Computed values

Cd4SSe3 (P3m1) was studied in r²SCAN+rVV10, where its elastic tensor component C33 equals 85.99 GPa, its elastic tensor component C44 equals 12.27 GPa, its Hill-averaged Poisson ratio equals 0.381, its speed of sound (longitudinal, polycrystalline) equals 3.722 km/s, its polycrystalline shear wave velocity equals 1.630 km/s and its Debye temperature from elastic constants equals 181.1 K.

CsCdCl2Br (No. 123) was studied in BLYP, where its elastic tensor component C33 equals 41.79 GPa, its elastic tensor component C44 equals 8.74 GPa, its Hill-averaged Poisson ratio equals 0.297, its speed of sound (longitudinal, polycrystalline) equals 3.174 km/s, its polycrystalline shear wave velocity equals 1.706 km/s and its Debye temperature from elastic constants equals 174.8 K.

Within DFT (LDA), Ba2SrAlO (barium strontium aluminum oxide) (No. 123) (fixed Ba2SrInO cell) is found to have an elastic tensor component C33 of 73.57 GPa, an elastic tensor component C44 of 27.36 GPa, a Hill-averaged Poisson ratio of 0.253, a speed of sound (longitudinal, polycrystalline) of 3.990 km/s, a polycrystalline shear wave velocity of 2.294 km/s and a Debye temperature from elastic constants of 246.5 K.

Within HSE06+D3, COS (No. 160) is found to have an elastic tensor component C33 of 21.75 GPa, an elastic tensor component C44 of 1.49 GPa and a Hill-averaged Poisson ratio of 0.279.

Within DFT-r2SCAN, Ti2CoPd2Si4 (titanium cobalt palladium silicide) (No. 164) (fixed Ti2CoNi2Si4 cell) is found to have an elastic tensor component C33 of 328.1 GPa, an elastic tensor component C44 of 20.82 GPa, a Hill-averaged Poisson ratio of 0.425, a speed of sound (longitudinal, polycrystalline) of 6.879 km/s, a polycrystalline shear wave velocity of 2.482 km/s and a Debye temperature from elastic constants of 350.1 K.

Ti4NbN4 (titanium niobium nitride) (No. 87) was studied in DFT-HSE06, where its elastic tensor component C33 equals 494.4 GPa, its elastic tensor component C44 equals 146.1 GPa, its Hill-averaged Poisson ratio equals 0.255, its speed of sound (longitudinal, polycrystalline) equals 9.093 km/s, its polycrystalline shear wave velocity equals 5.213 km/s and its Debye temperature from elastic constants equals 788.1 K.

Within DFT-PBEsol, Na2TiF6 (sodium titanium fluoride) (No. 162) is found to have an elastic tensor component C33 of 78.48 GPa, an elastic tensor component C44 of 33.14 GPa, a Hill-averaged Poisson ratio of 0.270, a speed of sound (longitudinal, polycrystalline) of 5.186 km/s, a polycrystalline shear wave velocity of 2.909 km/s and a Debye temperature from elastic constants of 410.4 K.

Au2AlInO4 (R-3m) was studied in DFT-r2SCAN, where its elastic tensor component C33 equals 439.4 GPa, its elastic tensor component C44 equals 23.67 GPa, its Hill-averaged Poisson ratio equals 0.365, its speed of sound (longitudinal, polycrystalline) equals 4.825 km/s, its polycrystalline shear wave velocity equals 2.223 km/s and its Debye temperature from elastic constants equals 318.3 K.

Within DFT-PBEsol, InGa2Al3As6 (indium gallium aluminum arsenide) (No. 156) (fixed InGa2Al3P6 cell) is found to have an elastic tensor component C33 of 195.6 GPa, an elastic tensor component C44 of 25.29 GPa, a Hill-averaged Poisson ratio of 0.362, a speed of sound (longitudinal, polycrystalline) of 5.463 km/s, a polycrystalline shear wave velocity of 2.541 km/s and a Debye temperature from elastic constants of 308.3 K.

the Cu-Ag-Zn compound CuAg4Zn4 (No. 139) was studied in DFT-PBEsol, where its elastic tensor component C33 equals 127.6 GPa, its elastic tensor component C44 equals 53.23 GPa, its Hill-averaged Poisson ratio equals 0.409, its speed of sound (longitudinal, polycrystalline) equals 3.961 km/s, its polycrystalline shear wave velocity equals 1.556 km/s and its Debye temperature from elastic constants equals 214.0 K.

Within DFT-r2SCAN, CuAgSn6 (R-3) is found to have an elastic tensor component C33 of 62.88 GPa, an elastic tensor component C44 of 13.34 GPa, a Hill-averaged Poisson ratio of 0.397, a speed of sound (longitudinal, polycrystalline) of 3.188 km/s, a polycrystalline shear wave velocity of 1.319 km/s and a Debye temperature from elastic constants of 152.7 K.

Within DFT-HSE06, RbLuTe2 (rubidium lutetium telluride) (No. 194) is found to have an elastic tensor component C33 of 53.03 GPa, an elastic tensor component C44 of 17.60 GPa, a Hill-averaged Poisson ratio of 0.247, a speed of sound (longitudinal, polycrystalline) of 3.019 km/s, a polycrystalline shear wave velocity of 1.751 km/s and a Debye temperature from elastic constants of 174.5 K.

Within DFT-PBEsol, Sc2InS (scandium indium sulfide) (No. 194) is found to have an elastic tensor component C33 of 146.6 GPa, an elastic tensor component C44 of 63.86 GPa, a Hill-averaged Poisson ratio of 0.249, a speed of sound (longitudinal, polycrystalline) of 5.559 km/s, a polycrystalline shear wave velocity of 3.216 km/s and a Debye temperature from elastic constants of 389.5 K.

CsBiSe2 (cesium bismuth selenide) (No. 160) was studied in DFT (LDA), where its elastic tensor component C33 equals 73.16 GPa, its elastic tensor component C44 equals 23.77 GPa, its Hill-averaged Poisson ratio equals 0.281, its speed of sound (longitudinal, polycrystalline) equals 3.196 km/s, its polycrystalline shear wave velocity equals 1.763 km/s and its Debye temperature from elastic constants equals 183.7 K.

Within SG4, ZrPd5Ga (P4/mmm) is found to have an elastic tensor component C33 of 248.1 GPa, an elastic tensor component C44 of 85.66 GPa, a Hill-averaged Poisson ratio of 0.315, a speed of sound (longitudinal, polycrystalline) of 5.136 km/s, a polycrystalline shear wave velocity of 2.671 km/s and a Debye temperature from elastic constants of 354.8 K.

Within DFT-PBEsol, TaAu6Sb (tantalum gold antimonide) (No. 123) (fixed TaPd6Sb cell) is found to have an elastic tensor component C33 of 359.3 GPa, an elastic tensor component C44 of 47.09 GPa, a Hill-averaged Poisson ratio of 0.440, a speed of sound (longitudinal, polycrystalline) of 4.418 km/s, a polycrystalline shear wave velocity of 1.448 km/s and a Debye temperature from elastic constants of 196.9 K.

the V-Re-Ru compound V5ReRu4 (No. 123) was studied in DFT-r2SCAN, where its elastic tensor component C33 equals 406.3 GPa, its elastic tensor component C44 equals 109.6 GPa, its Hill-averaged Poisson ratio equals 0.329, its speed of sound (longitudinal, polycrystalline) equals 6.321 km/s, its polycrystalline shear wave velocity equals 3.188 km/s and its Debye temperature from elastic constants equals 447.8 K.

Within rev-vdW-DF2, GeBr2 (P-3m1) is found to have an elastic tensor component C33 of 23.20 GPa, an elastic tensor component C44 of 6.92 GPa and a Hill-averaged Poisson ratio of 0.274.

Sb2Se2S (No. 160) was studied in rev-vdW-DF2, where its elastic tensor component C33 equals 41.41 GPa, its elastic tensor component C44 equals 25.95 GPa and its Hill-averaged Poisson ratio equals 0.239.

Na2NbVS4 (sodium niobium vanadium sulfide) (No. 187) was studied in DFT-r2SCAN, where its elastic tensor component C33 equals 154.3 GPa, its elastic tensor component C44 equals 47.23 GPa, its Hill-averaged Poisson ratio equals 0.225, its speed of sound (longitudinal, polycrystalline) equals 6.372 km/s, its polycrystalline shear wave velocity equals 3.794 km/s and its Debye temperature from elastic constants equals 484.3 K.

Within DFT-PBEsol, HgAl2O4 (mercury aluminum oxide) (No. 111) is found to have an elastic tensor component C33 of 163.0 GPa, an elastic tensor component C44 of 27.35 GPa and a Hill-averaged Poisson ratio of 0.353.

CuGaBr4 (copper gallium bromide) (No. 82) was studied in DFT-r2SCAN, where its elastic tensor component C33 equals 23.65 GPa, its elastic tensor component C44 equals 11.94 GPa, its Hill-averaged Poisson ratio equals 0.224, its speed of sound (longitudinal, polycrystalline) equals 2.163 km/s, its polycrystalline shear wave velocity equals 1.291 km/s and its Debye temperature from elastic constants equals 137.3 K.

Within DFT-PBEsol, the Y-Ti-Zr-Cu compound YTiZr6Cu4 (No. 107) is found to have an elastic tensor component C33 of 144.9 GPa, an elastic tensor component C44 of 54.79 GPa, a Hill-averaged Poisson ratio of 0.317, a speed of sound (longitudinal, polycrystalline) of 4.909 km/s, a polycrystalline shear wave velocity of 2.540 km/s and a Debye temperature from elastic constants of 318.8 K.

V7Zn (I4/mmm) was studied in DFT-PBEsol, where its elastic tensor component C33 equals 251.6 GPa, its elastic tensor component C44 equals 27.87 GPa, its Hill-averaged Poisson ratio equals 0.396, its speed of sound (longitudinal, polycrystalline) equals 5.994 km/s, its polycrystalline shear wave velocity equals 2.489 km/s and its Debye temperature from elastic constants equals 356.2 K.